Crystal & System & Method & Remark & Result \\
\hline
double Se vacancy on adjacent sites, one on each face of the sheet, in unsupported monolayer 1T-ZrSe$_2$ & - & r2SCAN+rVV10 & depends on the cell's size; the same atoms are lower as another defect; not checked against measurements & pairing energy (neutral pair from neutral constituents, positive means attraction) -0.64 eV \\
Si(OSiH$_3$)F$_2$-OSiH$_3$ dissolved in water & before any attack on the bond shown by the dash & ωB97M-V/SMD//B3LYP-D4 & - & Si-O WBO (bond to leaving group) 0.78; q$_{IAO}$(central Si) 2.09 e; IAO-derived partial atomic charge on the O being displaced -1.02 e; HOMO level -11.351 eV; LUMO energy (may be a diffuse state) 0.655 eV \\
P on B's site in free-standing monolayer h-BN & - & HSE06 & such sites, shapes and spins missed their lab check & net spin polarization N_↑ − N_↓ in the +1 charge state 1 μB; nearest-neighbour P–N distance in charge state +1 1.62 Å; Bader charge of P for the defect in charge state +1 2.77 e; net spin polarization N_↑ − N_↓ in the 0 charge state 0.0 μB; nearest-neighbour P–N distance in charge state 0 1.71 Å; Bader charge of P for the defect in charge state 0 2.17 e \\
amorphous indium zinc oxide with an atomic In:Zn ratio of 1:3 & Zn atom (bonded to 5 O; 3.21 Å from the defect) at an O vacancy holding two H (charge 0; as two H on metals; the missing O was bonded to 1 In and 3 Zn; nearest metals Zn at 1.9 Å, Zn at 2.1 Å, Zn at 2.2 Å, In at 2.3 Å and Zn at 3.0 Å) & r2SCAN & not checked against measurements; a learned potential made the glass; with the core hole its sign may differ & initial-state zinc 1s core-electron binding energy minus its mean value in the film without defects -0.17 eV; Zn 1s binding energy shift without final-state effects, relative to the same atom in the absence of the defect -0.04 eV \\
vanadium on the niobium sublattice at the 180-degree (11-20) domain wall in R3c-phase LiNbO$_3$ & the Y wall, charge 0, defect at (0.5, 0.5, 0.5) of the non-polar parent's rhombohedral cell, one defect per 82 Å² of wall & PBEsol on r2SCAN+rVV10 geometries & not checked against measurements & defect binding energy at the domain wall, where positive values favor binding 0.005 eV; magnitude of the defect energy difference between the two domains 0.000 eV \\
the gas-phase reaction Ni(CO)3(NCMe) → Ni(CO)3 + MeCN & NCMe: acetonitrile & ωB97M(2)//PBE0-D3(BJ) & this method missed its lab check & ΔH$_{diss}$(298 K) of the bond 107.9 kJ/mol \\
H$_2$S adsorbed on a bare MgO(100) slab & coverage 0.71 per nm², intact & r2SCAN+rVV10 & at best metastable, as a reacted form is lower in r2SCAN+rVV10 & shortest interfacial S-Mg bond, adsorbate S to substrate Mg 2.85 Å; min. d(H···O), H-bond with the adsorbed molecule's S-H as the donor 1.72 Å; largest Δr(S–H) upon adsorption 0.070 Å \\
SiH$_3$CH$_3$(a) → CH$_3$(a) + SiH$_3$(a) at the Si-terminated MoSi$_2$(112) surface, tetragonal polymorph & - & RPBE//rev-vdW-DF2 & not checked against measurements & ΔE of reaction with adsorbates at infinite separation -1.08 eV \\